reaction Al(CH3CH(CH2)CH3)2* → Al(CH3CH(CH2)CH3)* + CH3CH(CH2)CH3* on Al-terminated θ-CuAl2(001)
functional: rev-vdW-DF2
Al-C distance in the transition state (breaking bond): 2.84 Å
magnitude of the transition state's imaginary frequency (rigid slab): 23 cm-1
net Bader charge on the adsorbate in the transition state: -0.31 e
zero-point correction to the forward barrier: 0.00 eV

dissociation of adsorbed Al(CH3CH(CH2)CH3) into adsorbed Al and adsorbed CH3CH(CH2)CH3 on Al/Co-terminated CoAl(110)
functional: rev-vdW-DF2
Al-C distance in the transition state (breaking bond): 2.51 Å
magnitude of the transition state's imaginary frequency (rigid slab): 80 cm-1
net Bader charge on the adsorbate in the transition state: 0.50 e
zero-point correction to the forward barrier: -0.06 eV

reaction Al(CH3CH(CH2)CH3)2(CH2CHCH2)* → Al(CH3CH(CH2)CH3)(CH2CHCH2)* + CH3CH(CH2)CH3* on Al/Ni-terminated NiAl(110)
functional: rev-vdW-DF2
remark: the barrier may be far too high, as the path may not begin at the reactant's lowest pose
Al-C distance in the transition state (breaking bond): 2.88 Å
magnitude of the transition state's imaginary frequency (rigid slab): 85 cm-1
net Bader charge on the adsorbate in the transition state: -0.06 e
zero-point correction to the forward barrier: -0.04 eV

reaction Al(CH3)(Cp)* → Al(Cp)* + CH3* on Al-terminated RuAl(100)
functional: rev-vdW-DF2
remark: the saddle has no imaginary mode on a rigid slab
Al-C distance in the transition state (breaking bond): 2.87 Å
net Bader charge on the adsorbate in the transition state: 0.06 e
zero-point correction to the forward barrier: 0.06 eV

the reaction AlH(MeCp)* → AlH* + (MeCp)* on Al/Sc-terminated Al3Sc(111)
functional: rev-vdW-DF2
Al-C distance in the transition state (breaking bond): 2.22 Å
magnitude of the transition state's imaginary frequency (rigid slab): 38 cm-1
net Bader charge on the adsorbate in the transition state: -0.41 e
zero-point correction to the forward barrier: -0.06 eV

AlH(CH3)2Cl* dissociation to AlH(CH3)Cl* + CH3* on Al3Ta(110)-Al
functional: rev-vdW-DF2
Al-C distance in the transition state (breaking bond): 2.51 Å
magnitude of the transition state's imaginary frequency (rigid slab): 51 cm-1
net Bader charge on the adsorbate in the transition state: -1.37 e
zero-point correction to the forward barrier: -0.02 eV

the reaction Al(CH3)3* → Al(CH3)2* + CH3* on Al-terminated γ-TiAl(110)
functional: rev-vdW-DF2
Al-C distance in the transition state (breaking bond): 2.45 Å
magnitude of the transition state's imaginary frequency (rigid slab): 5 cm-1
net Bader charge on the adsorbate in the transition state: -1.10 e
zero-point correction to the forward barrier: 0.01 eV

Al(CH3)3F* → Al(CH3)2F* + CH3* on Rh(111)
functional: rev-vdW-DF2
remark: the path may not begin at the reactant's pose; DFT didn't follow the whole path
Al-C distance in the transition state (breaking bond): 2.39 Å
magnitude of the transition state's imaginary frequency (rigid slab): 62 cm-1
net Bader charge on the adsorbate in the transition state: -0.23 e
zero-point correction to the forward barrier: -0.03 eV

reaction Al(hfac)(CH3)* → Al(hfac)* + CH3* on Ru(0001), hfac: hexafluoroacetylacetonate
functional: rev-vdW-DF2
Al-C distance in the transition state (breaking bond): 2.46 Å
magnitude of the transition state's imaginary frequency (rigid slab): 205 cm-1
net Bader charge on the adsorbate in the transition state: -0.29 e
zero-point correction to the forward barrier: -0.05 eV

the reaction Al(EtCp)I2* → AlI2* + (EtCp)* on Al/Ir-terminated IrAl(110)
functional: rev-vdW-DF2
remark: the barrier may be too low, as DFT didn't follow the whole path; the barrier may be far too high, as the path may not begin at the reactant's lowest pose
Al-C distance in the transition state (breaking bond): 3.05 Å
magnitude of the transition state's imaginary frequency (rigid slab): 24 cm-1
net Bader charge on the adsorbate in the transition state: -0.24 e
zero-point correction to the forward barrier: -0.03 eV

AlH(CH3)2Br* dissociation to AlH(CH3)Br* + CH3* on Al3Ti(110)-Al
functional: rev-vdW-DF2
remark: the saddle is mainly another motion than the bond's breaking
Al-C distance in the transition state (breaking bond): 2.04 Å
magnitude of the transition state's imaginary frequency (rigid slab): 47 cm-1
net Bader charge on the adsorbate in the transition state: -1.26 e
zero-point correction to the forward barrier: -0.03 eV

reaction AlCpCl* → AlCl* + (Cp)* on Al/Rh-terminated RhAl(110)
functional: rev-vdW-DF2
Al-C distance in the transition state (breaking bond): 2.75 Å
magnitude of the transition state's imaginary frequency (rigid slab): 137 cm-1
net Bader charge on the adsorbate in the transition state: 0.43 e
zero-point correction to the forward barrier: -0.02 eV